First-principles data

We ran r²SCAN + T-matrix and Boltzmann transport on an interstitial Mg atom (Mg_i) in aluminum nitride (defects of charge +2 at 1 × 10²⁰ cm⁻³, no scattering by free electrons or holes) (remark: this method missed its lab check on dopants that give free carriers; the defect's scattering is probably a little low) and found that its average inverse phonon lifetime due to defects at 2 THz is 0.30 ns⁻¹, its average inverse phonon lifetime due to defects at 3 THz is 1.8 ns⁻¹, its average inverse phonon lifetime due to defects at 4 THz is 6.5 ns⁻¹, its average inverse phonon lifetime due to defects at 6 THz is 130 ns⁻¹, its average inverse phonon lifetime due to defects at 8 THz is 140 ns⁻¹ and its average inverse phonon lifetime due to defects at 12 THz is 200 ns⁻¹.
We ran r²SCAN + T-matrix and Boltzmann transport on a Nb dopant on a Sn site (Nb_Sn) in rutile tin dioxide (defects of charge +1 at 1 × 10²⁰ cm⁻³, no scattering by free electrons or holes) (remark: this method missed its lab check on dopants that give free carriers; the defect's scattering is probably a little low; the change in the bonds probably reaches beyond the atoms calculated) and found that its average inverse phonon lifetime due to defects at 1.5 THz is 0.36 ns⁻¹, its average inverse phonon lifetime due to defects at 2 THz is 1.9 ns⁻¹, its average inverse phonon lifetime due to defects at 3 THz is 36 ns⁻¹, its average inverse phonon lifetime due to defects at 4 THz is 30 ns⁻¹, its average inverse phonon lifetime due to defects at 6 THz is 26 ns⁻¹ and its average inverse phonon lifetime due to defects at 8 THz is 71 ns⁻¹.
We ran PBEsol (partly with r²SCAN force constants) + T-matrix and Boltzmann transport on an interstitial H atom (H_i) in β-silicon carbide (defects of charge -1 at 1 × 10²⁰ cm⁻³, no scattering by free electrons or holes) (remark: the same calculation in r2SCAN missed its lab check on dopants that give free carriers; the defect's scattering is probably a little low) and found that its average inverse phonon lifetime due to defects at 2 THz is 0.077 ns⁻¹, its average inverse phonon lifetime due to defects at 3 THz is 0.43 ns⁻¹, its average inverse phonon lifetime due to defects at 4 THz is 1.6 ns⁻¹, its average inverse phonon lifetime due to defects at 6 THz is 24 ns⁻¹, its average inverse phonon lifetime due to defects at 8 THz is 100 ns⁻¹ and its average inverse phonon lifetime due to defects at 12 THz is 26 ns⁻¹.
When a Zn dopant on an Al site (Zn_Al) in sapphire (aluminum oxide) (defects of charge -1 at 1 × 10²⁰ cm⁻³, no scattering by free electrons or holes) is calculated with r²SCAN + T-matrix and Boltzmann transport (remark: this method missed its lab check on dopants that give free carriers; the defect's scattering is probably a little low), the average inverse phonon lifetime due to defects at 2 THz is 0.36 ns⁻¹, the average inverse phonon lifetime due to defects at 3 THz is 3.2 ns⁻¹, the average inverse phonon lifetime due to defects at 4 THz is 44 ns⁻¹, the average inverse phonon lifetime due to defects at 6 THz is 160 ns⁻¹, the average inverse phonon lifetime due to defects at 8 THz is 85 ns⁻¹ and the average inverse phonon lifetime due to defects at 12 THz is 110 ns⁻¹.
When a Fe dopant on a Ga site (Fe_Ga) in gallium nitride (1×10^20 uncharged defects per cm³, each with 5 unpaired electrons) is calculated with HSE06 (partly with r²SCAN force constants) + T-matrix and Boltzmann transport (remark: the same calculation in r2SCAN missed its lab check; leaves out scattering by the defect's spin or reorientation), the average inverse phonon lifetime due to defects at 1 THz is 0.011 ns⁻¹, the average inverse phonon lifetime due to defects at 1.5 THz is 0.055 ns⁻¹, the average inverse phonon lifetime due to defects at 2 THz is 0.16 ns⁻¹, the average inverse phonon lifetime due to defects at 3 THz is 0.66 ns⁻¹, the average inverse phonon lifetime due to defects at 4 THz is 1.6 ns⁻¹ and the average inverse phonon lifetime due to defects at 6 THz is 5.3 ns⁻¹.
We ran PBEsol (partly with r²SCAN force constants) + T-matrix and Boltzmann transport on an interstitial B atom (B_i) in gallium arsenide (defects of charge +1 at 1 × 10²⁰ cm⁻³, no scattering by free electrons or holes) (remark: the same calculation in r2SCAN missed its lab check on dopants that give free carriers; the defect's scattering is probably a little low; from a small supercell, whose images affect the defect strongly) and found that its average inverse phonon lifetime due to defects at 0.5 THz is 0.042 ns⁻¹, its average inverse phonon lifetime due to defects at 1 THz is 1.7 ns⁻¹, its average inverse phonon lifetime due to defects at 1.5 THz is 93 ns⁻¹, its average inverse phonon lifetime due to defects at 2 THz is 71 ns⁻¹, its average inverse phonon lifetime due to defects at 3 THz is 64 ns⁻¹ and its average inverse phonon lifetime due to defects at 4 THz is 40 ns⁻¹.
When a C dopant on an O site (C_O) in corundum-type gallium(III) oxide (1E20 defects/cm3 of charge +4, C shifted off its lattice site (interstitial-like, adjacent vacancy), phonon scattering by carriers not included) is calculated with r²SCAN + T-matrix and Boltzmann transport (remark: this method missed its lab check on dopants that give free carriers; the defect's scattering is probably a little low), the average inverse phonon lifetime due to defects at 1.5 THz is 30 ns⁻¹, the average inverse phonon lifetime due to defects at 2 THz is 180 ns⁻¹, the average inverse phonon lifetime due to defects at 3 THz is 380 ns⁻¹, the average inverse phonon lifetime due to defects at 4 THz is 260 ns⁻¹, the average inverse phonon lifetime due to defects at 6 THz is 250 ns⁻¹ and the average inverse phonon lifetime due to defects at 8 THz is 280 ns⁻¹.
When a Se dopant on an O site (Se_O) in bixbyite indium(III) oxide (1 × 10²⁰ neutral defects per cubic centimeter) is calculated with HSE06 (partly with r²SCAN force constants) + T-matrix and Boltzmann transport (remark: the same calculation in r2SCAN missed its lab check), the average inverse phonon lifetime due to defects at 0.5 THz is 0.050 ns⁻¹, the average inverse phonon lifetime due to defects at 1 THz is 0.88 ns⁻¹, the average inverse phonon lifetime due to defects at 1.5 THz is 6.8 ns⁻¹, the average inverse phonon lifetime due to defects at 2 THz is 58 ns⁻¹, the average inverse phonon lifetime due to defects at 3 THz is 100 ns⁻¹ and the average inverse phonon lifetime due to defects at 4 THz is 88 ns⁻¹.
We ran PBEsol (partly with r²SCAN force constants) + T-matrix and Boltzmann transport on substitutional Sn (Sn_Si) in silicon (1 × 10²⁰ neutral defects per cubic centimeter) (remark: the same calculation in r2SCAN missed its lab check) and found that its average inverse phonon lifetime due to defects at 1 THz is 0.47 ns⁻¹, its average inverse phonon lifetime due to defects at 1.5 THz is 4.3 ns⁻¹, its average inverse phonon lifetime due to defects at 2 THz is 54 ns⁻¹, its average inverse phonon lifetime due to defects at 3 THz is 76 ns⁻¹, its average inverse phonon lifetime due to defects at 4 THz is 59 ns⁻¹ and its average inverse phonon lifetime due to defects at 6 THz is 64 ns⁻¹.
When a Ni dopant on a B site (Ni_B) in cubic boron nitride in F-43m, no. 216 (1×10^20 uncharged defects per cm³, each with 3 unpaired electrons) is calculated with HSE06 (partly with r²SCAN force constants) + T-matrix and Boltzmann transport (remark: the same calculation in r2SCAN missed its lab check; leaves out scattering by the defect's spin or reorientation; from a small supercell, whose images affect the defect strongly), the average inverse phonon lifetime due to defects at 3 THz is 0.53 ns⁻¹, the average inverse phonon lifetime due to defects at 4 THz is 2.4 ns⁻¹, the average inverse phonon lifetime due to defects at 6 THz is 57 ns⁻¹, the average inverse phonon lifetime due to defects at 8 THz is 490 ns⁻¹, the average inverse phonon lifetime due to defects at 12 THz is 72 ns⁻¹ and the average inverse phonon lifetime due to defects at 16 THz is 93 ns⁻¹.
When a Fe dopant on a Si site (Fe_Si) in β-silicon nitride in P63/m, no. 176 (defect charge -2, spin moment 4 μB, concentration 1·10²⁰ cm⁻³, neglecting scattering by free electrons and holes) is calculated with r²SCAN + T-matrix and Boltzmann transport (remark: this method missed its lab check on dopants that give free carriers; the defect's scattering is probably a little low; leaves out scattering by the defect's spin or reorientation; this method makes the pure crystal's conductivity far too high), the average inverse phonon lifetime due to defects at 2 THz is 2.7 ns⁻¹, the average inverse phonon lifetime due to defects at 3 THz is 170 ns⁻¹, the average inverse phonon lifetime due to defects at 4 THz is 130 ns⁻¹, the average inverse phonon lifetime due to defects at 6 THz is 210 ns⁻¹, the average inverse phonon lifetime due to defects at 8 THz is 180 ns⁻¹ and the average inverse phonon lifetime due to defects at 12 THz is 150 ns⁻¹.
We ran PBEsol (partly with r²SCAN force constants) + T-matrix and Boltzmann transport on substitutional F (F_C) in cubic carbon in Fd-3m, no. 227 (q = +2, 1 unpaired spin, defect density 1e20 cm⁻³, without phonon-carrier scattering) (remark: the same calculation in r2SCAN missed its lab check on dopants that give free carriers; leaves out scattering by the defect's spin or reorientation; from a small supercell, whose images affect the defect strongly; rough, as a distortion around the defect is nearly unstable; rough, as it relaxed to another structure than r2SCAN's; that move may be an artifact of one k-point) and found that its average inverse phonon lifetime due to defects at 4 THz is 3.9 ns⁻¹, its average inverse phonon lifetime due to defects at 6 THz is 6.0 ns⁻¹, its average inverse phonon lifetime due to defects at 8 THz is 73 ns⁻¹, its average inverse phonon lifetime due to defects at 12 THz is 67 ns⁻¹, its average inverse phonon lifetime due to defects at 16 THz is 170 ns⁻¹ and its average inverse phonon lifetime due to defects at 24 THz is 110 ns⁻¹.
We ran PBEsol (partly with r²SCAN force constants) + T-matrix and Boltzmann transport on a Be dopant on an Al site (Be_Al) in aluminum arsenide (defects of charge -1 at 1 × 10²⁰ cm⁻³, no scattering by free electrons or holes) (remark: the same calculation in r2SCAN missed its lab check on dopants that give free carriers; the defect's scattering is probably a little low) and found that its average inverse phonon lifetime due to defects at 0.5 THz is 0.0019 ns⁻¹, its average inverse phonon lifetime due to defects at 1 THz is 0.043 ns⁻¹, its average inverse phonon lifetime due to defects at 1.5 THz is 0.35 ns⁻¹, its average inverse phonon lifetime due to defects at 2 THz is 2.4 ns⁻¹, its average inverse phonon lifetime due to defects at 3 THz is 28 ns⁻¹ and its average inverse phonon lifetime due to defects at 4 THz is 28 ns⁻¹.
When a Sc dopant on a Zn site (Sc_Zn) in zinc oxide (defects of charge +1 at 1 × 10²⁰ cm⁻³, no scattering by free electrons or holes) is calculated with r²SCAN + T-matrix and Boltzmann transport (remark: this method missed its lab check on dopants that give free carriers; the defect's scattering is probably a little low; the longest shear waves are probably too slow), the average inverse phonon lifetime due to defects at 0.5 THz is 0.064 ns⁻¹ and the average inverse phonon lifetime due to defects at 1 THz is 0.59 ns⁻¹.
When Br on O's site in MgO in Fm-3m (charge +1, no free-carrier scattering, 1e20 defects/cm³) is calculated with r²SCAN + T-matrix and Boltzmann transport (remark: this method missed its lab check on dopants that give free carriers; the defect's scattering is probably a little low), the average inverse phonon lifetime due to defects at 2 THz is 0.67 ns⁻¹, the average inverse phonon lifetime due to defects at 3 THz is 3.9 ns⁻¹, the average inverse phonon lifetime due to defects at 4 THz is 20 ns⁻¹, the average inverse phonon lifetime due to defects at 6 THz is 120 ns⁻¹, the average inverse phonon lifetime due to defects at 8 THz is 200 ns⁻¹ and the average inverse phonon lifetime due to defects at 12 THz is 240 ns⁻¹.
We ran PBEsol (partly with r²SCAN force constants) + T-matrix and Boltzmann transport on aluminum vacancies in aluminum antimonide (defects of charge -3 at 1 × 10²⁰ cm⁻³, no scattering by free electrons or holes) (remark: the same calculation in r2SCAN missed its lab check on dopants that give free carriers; the defect's scattering is probably a little low; the change in the bonds probably reaches beyond the atoms calculated; from a small supercell, whose images affect the defect strongly; a lower structure may have been missed; this charge state may not be the stable one) and found that its average inverse phonon lifetime due to defects at 0.5 THz is 0.32 ns⁻¹, its average inverse phonon lifetime due to defects at 1 THz is 7.6 ns⁻¹, its average inverse phonon lifetime due to defects at 1.5 THz is 61 ns⁻¹, its average inverse phonon lifetime due to defects at 2 THz is 79 ns⁻¹ and its average inverse phonon lifetime due to defects at 3 THz is 120 ns⁻¹.
When a Sc dopant on an In site (Sc_In) in rhombohedral indium gallium zinc oxide in R3m, no. 160 (ordered cell, neutral defect density 1e20 cm⁻³) is calculated with HSE06 (partly with r²SCAN force constants) + T-matrix and Boltzmann transport (remark: the same calculation in r2SCAN missed its lab check; the real, disordered material conducts heat much less well), the average inverse phonon lifetime due to defects at 0.5 THz is 0.0055 ns⁻¹, the average inverse phonon lifetime due to defects at 1 THz is 0.087 ns⁻¹, the average inverse phonon lifetime due to defects at 1.5 THz is 0.47 ns⁻¹, the average inverse phonon lifetime due to defects at 2 THz is 1.3 ns⁻¹, the average inverse phonon lifetime due to defects at 3 THz is 19 ns⁻¹ and the average inverse phonon lifetime due to defects at 4 THz is 14 ns⁻¹.
When a Ni dopant on a B site (Ni_B) in c-boron arsenide (defect charge -1, spin moment 2 μB, concentration 1·10²⁰ cm⁻³, neglecting scattering by free electrons and holes) is calculated with HSE06 (partly with r²SCAN force constants) + T-matrix and Boltzmann transport (remark: the same calculation in r2SCAN missed its lab check on dopants that give free carriers; leaves out scattering by the defect's spin or reorientation; from a small supercell, whose images affect the defect strongly; rough, as an atom is too loosely held to be harmonic), the average inverse phonon lifetime due to defects at 1.5 THz is 23 ns⁻¹, the average inverse phonon lifetime due to defects at 2 THz is 21 ns⁻¹, the average inverse phonon lifetime due to defects at 3 THz is 28 ns⁻¹, the average inverse phonon lifetime due to defects at 4 THz is 120 ns⁻¹, the average inverse phonon lifetime due to defects at 6 THz is 77 ns⁻¹ and the average inverse phonon lifetime due to defects at 8 THz is 71 ns⁻¹.
When an interstitial Si atom (Si_i) in zinc-blende boron phosphide in F-43m, no. 216 (1 × 10²⁰ neutral defects per cubic centimeter) is calculated with r²SCAN + T-matrix and Boltzmann transport (remark: this method missed its lab check), the average inverse phonon lifetime due to defects at 1.5 THz is 0.14 ns⁻¹, the average inverse phonon lifetime due to defects at 2 THz is 0.50 ns⁻¹, the average inverse phonon lifetime due to defects at 3 THz is 3.7 ns⁻¹, the average inverse phonon lifetime due to defects at 4 THz is 35 ns⁻¹, the average inverse phonon lifetime due to defects at 6 THz is 170 ns⁻¹ and the average inverse phonon lifetime due to defects at 8 THz is 160 ns⁻¹.
We ran HSE06 (partly with r²SCAN force constants) + T-matrix and Boltzmann transport on substitutional As (As_Ge) in germanium (defects of charge +1 at 1 × 10²⁰ cm⁻³, no scattering by free electrons or holes) (remark: the same calculation in r2SCAN missed its lab check on dopants that give free carriers) and found that its average inverse phonon lifetime due to defects at 0.5 THz is 0.00056 ns⁻¹, its average inverse phonon lifetime due to defects at 1 THz is 0.012 ns⁻¹, its average inverse phonon lifetime due to defects at 1.5 THz is 0.10 ns⁻¹, its average inverse phonon lifetime due to defects at 2 THz is 1.5 ns⁻¹, its average inverse phonon lifetime due to defects at 3 THz is 3.2 ns⁻¹ and its average inverse phonon lifetime due to defects at 4 THz is 0.97 ns⁻¹.
We ran HSE06 (partly with r²SCAN force constants) + T-matrix and Boltzmann transport on La on In's site in zinc-blende InP in F-43m (neutral, 1e20 defects/cm³) (remark: the same calculation in r2SCAN missed its lab check; from a small supercell, whose images affect the defect strongly) and found that its average inverse phonon lifetime due to defects at 0.5 THz is 0.26 ns⁻¹, its average inverse phonon lifetime due to defects at 1 THz is 13 ns⁻¹, its average inverse phonon lifetime due to defects at 1.5 THz is 110 ns⁻¹, its average inverse phonon lifetime due to defects at 2 THz is 62 ns⁻¹ and its average inverse phonon lifetime due to defects at 3 THz is 31 ns⁻¹.
When a Mg dopant on a Zn site (Mg_Zn) in zinc selenide (1 × 10²⁰ neutral defects per cubic centimeter) is calculated with HSE06 (partly with r²SCAN force constants) + T-matrix and Boltzmann transport (remark: the same calculation in r2SCAN missed its lab check), the average inverse phonon lifetime due to defects at 0.5 THz is 0.013 ns⁻¹, the average inverse phonon lifetime due to defects at 1 THz is 0.23 ns⁻¹, the average inverse phonon lifetime due to defects at 1.5 THz is 2.1 ns⁻¹, the average inverse phonon lifetime due to defects at 2 THz is 8.5 ns⁻¹ and the average inverse phonon lifetime due to defects at 3 THz is 23 ns⁻¹.